Calculated properties

- the reactant complex of the gas-phase ligand exchange MoO2Cl2 + Al(C2H5)3 → MoO2(C2H5)Cl + Al(C2H5)2Cl, singlet: PW6B95-D3(BJ)//ωB97X-D3(BJ) (remark: not checked against measurements) ΔH_298 with respect to the isolated reactants -58.8 kJ mol⁻¹
- amorphous 2:1:1 indium-gallium-zinc oxide, In atom (bonded to 7 O; 3.66 Å from the defect) at an O vacancy holding one H (charge +1; as H on metal; the missing O was bonded to 3 In and 1 Zn; nearest metals In at 1.9 Å, In at 2.2 Å, In at 2.3 Å, Ga at 3.5 Å and Zn at 3.5 Å): LAK on r2SCAN geometries (remark: such values missed their lab check, which had only other elements; a learned potential made the glass; includes a lasting rearrangement of the glass) indium-115 quadrupolar coupling C_Q -102 MHz
- adsorbate-free Mo(110), surface Mo atom (bonded to H and 10 Mo, and to C and Mo of the adsorbate; 0.1 Å above the adsorbate-free surface's top heavy atom; one of 2 alike) beside reacted Mo(C6H6)2 (split into C12H11Mo (on Mo) and H (on Mo)), surface coverage 0.89 nm⁻²: r2SCAN on r2SCAN+rVV10 geometries (remark: other products may be lower) ground-state partial charge on Mo from Bader analysis 0.21 e, Bader charge on Mo in the core-hole state, including the charge of the hole -0.25 e
- surface dissociation step AlH2(CH2CHCH2)* + * → AlH(CH2CHCH2)* + H* on Al/Ni-terminated NiAl(110): rev-vdW-DF2 Al–H distance in the transition state, breaking bond 2.41 angstrom, magnitude of the imaginary frequency at the transition state in the rigid-slab approximation 260 cm^-1, q_Bader(ads) at the TS 0.17 e, E_ZPE(TS) − E_ZPE(IS) -0.07 eV
- H atom transfer from adsorbed SiH2Br to the Si-terminated NbSi2(10-12) surface, leaving SiHBr*: optB88-vdW//rev-vdW-DF2 (remark: not checked against measurements) reaction energy with each species adsorbed separately -0.36 eV
- low-density SiO2 glass, one Xe atom: r2SCAN on r2SCAN+rVV10 geometries (remark: not checked against measurements; the glass is a bond-switching model) incorporation energy at the lowest-energy site (relative to the isolated gas species, negative if bound, median of 5 supercells) -0.10 eV
- second transition state (TS2) for breaking the Si-N bond of the Si3N4 model cluster Si(NH2)2F-NHSiH3 with NH2O⁻(aq), 3 further explicit waters, etchant at 1 mol/L, associative path; at this point: H transfer: B3LYP-D4/C-PCM Si–N(leaving group) distance 1.746 angstrom, magnitude of the imaginary wavenumber 704 cm^-1
- Σ9 (221)[1-10] symmetric tilt grain boundary in CsCl-type RuAl: r2SCAN + Landauer transport (remark: this method missed its lab check on pure metals' clean boundaries) area-normalized resistance 0.839 fΩ m², average probability of electron reflection 53.6 %, G/A (Landauer) 0.6392 ×10¹⁵ S/m²
- Si(100)-(2×1), with one H on each dimer atom, carrying the product of MoO2Br2 → MoOBr2(H)* + O* (with what it took from the surface in brackets), reaction MoHOBr2* + H2 → MoH2Br2(OH)*, 1.18 nm² surface unit cell: optB88-vdW//r2SCAN+rVV10 (remark: not checked against measurements; a higher saddle may lie on the way) barrier height measured from the adsorbed state 1.58 eV, apparent barrier (transition state vs. separated reactants) 1.50 eV
- gaseous IrCl, name: iridium monochloride: ωB97M-V//ωB97X-D3(BJ) (remark: a ground state's spin is unsure) anion relaxation energy (E_relaxed − E_neutral geometry) -0.16 eV
- decomposition of Al(C2H5)3* to Al(C2H5)2* + C2H5* on the (111) face of Al3Sc terminated by both aluminum and scandium and carrying 16.4 Al adatoms per square nanometer, 1.16 nm² surface supercell: rev-vdW-DF2 Al–C distance in the transition state, breaking bond 2.82 angstrom, magnitude of the imaginary frequency at the transition state in the rigid-slab approximation 59 cm^-1, E_ZPE(TS) − E_ZPE(IS) -0.01 eV
- amorphous In-Ga-Zn oxide (In:Ga:Zn = 1:3:2), Ga atom (neighbours O at 1.78, 1.81 and 1.83 Å; nearest metal In at 2.95 Å; 3.72 Å from the defect) at an O vacancy holding one H (charge 0; as H on metal; the missing O was bonded to 1 In, 1 Ga and 1 Zn; nearest metals Zn at 1.9 Å, In at 2.2 Å, Ga at 2.9 Å, Zn at 3.3 Å and Zn at 3.7 Å): DFT-r2SCAN (remark: not checked against measurements; a learned potential made the glass; this method's Ga and In couplings were 30 to 70% too small in two measured radicals; the isotropic part lacks core polarization; this form is never the stable one in HSE06) Fermi contact term of the ⁶⁹Ga nucleus 527 MHz, smallest-magnitude principal value of the ⁶⁹Ga hyperfine tensor 477 MHz, principal ⁶⁹Ga hyperfine coupling constant of intermediate magnitude 480 MHz, ⁶⁹Ga hyperfine tensor eigenvalue of greatest magnitude 624 MHz
- Ga(CH3)3/In0.5Ga0.5As(110) (clean surface), coverage 0.69 per nm², reacted: split into GaC2H6 (on As) and CH3 (on Ga), 1 Ga-C bond opened: r2SCAN+rVV10 (remark: this method missed its lab check; the alloy is an ordered stand-in; other products may be lower) reactive adsorption energy relative to the gas-phase molecule (negative = exothermic) -1.41 eV
- YAG (YAG), ruthenium at an interstitial site (Ru_i): DD-RSH-CAM (remark: a lower state may be missing; less sure for a partly filled d or f shell; the host's gap may be too wide; this method missed its lab check) ε(+2/+1) − E_v 5.06 eV, E_c − ε(+2/+1) 3.03 eV, ε(+1/0) − E_v 5.68 eV, E_c − ε(+1/0) 2.41 eV
- the reaction Mo(OH)* → Mo* + OH* on Si-terminated Mo3Si(110): rev-vdW-DF2 (remark: this method missed its lab check) activation energy (E_a) relative to the adsorbed reactant state 0.70 eV
- fcc Ir(100) with one adsorbed Si atom per cell, 118 Å² surface cell: DFT-r2SCAN mean Ir-Si nearest-neighbour distance for bonds between added atoms and the substrate 2.38 angstrom